r2SCAN run on AsSc₂ [Pnma, No. 62] finished: theoretical band gap = 0.00 eV
r2SCAN+rVV10 run on BaLa₄Sb₅ [Immm, No. 71] finished: theoretical band gap = 0.00 eV
HSE06 run on CrNb₂Te₆ [P-1, No. 2] finished: theoretical band gap = 0.00 eV
r2SCAN run on La5CuGa4 [P4/mmm] finished: theoretical band gap = 0.00 eV
r2SCAN run on F₇PbY [P2₁, No. 4] finished: theoretical band gap = 3.73 eV
r2SCAN run on AgCuMg [P4/nmm, No. 129] finished: theoretical band gap = 0.00 eV
r2SCAN+rVV10 run on KLiTlI3 [P21/m] finished: theoretical band gap = 3.65 eV
r2SCAN run on TiMoC2 [R-3m] finished: theoretical band gap = 0.00 eV
r2SCAN run on In₂O₃ [P6₃/mmc, No. 194] finished: theoretical band gap = 1.25 eV [measured: In2O3 (Ia-3): band gap 2.6 eV (298 K, indirect)]
HSE06 run on Rb2MgGeTe4 [I-42m] finished: theoretical band gap = 1.52 eV
HSE06 run on BiNa₂Ni₂O₆ [C2/m, No. 12] finished: theoretical band gap = 0.23 eV
r2SCAN run on Ba2Sr6Ni [Fm-3m] finished: theoretical band gap = 0.00 eV